Calculated properties

HSE predicts that Cl on O's site next to Ga on Zr's site in monoclinic ZrO2 (space group P21/c) (charge +1, spin 1/2, on the O site with 3 Zr at a mean 2.09 Å, about C1 symmetry) (remark: this charge is never the stable one) has a summed spin population Σρ(Cl) of 0.02 electrons, a summed spin population Σρ(Ga) of 0.00 electrons, a summed spin population Σρ(O) of 1.02 electrons and a summed spin population Σρ(Zr) of -0.04 electrons.
r2SCAN on HSE06 geometries gives the point defect Cl_Si in diamond cubic Si (q = 0, S = 1/2, approximately C1 symmetry) (remark: may be spin-contaminated) a summed spin population Σρ(Cl) of 0.06 electrons and a summed spin population Σρ(Si) of 0.94 electrons.